Within HSE06, Pb2Sn2TeS2Se (space group Cm) is found to have an E_mix (ref. Pb2Sn2S3Se and Pb2Sn2Te3Se, both Cm) of 13.75 meV per atom.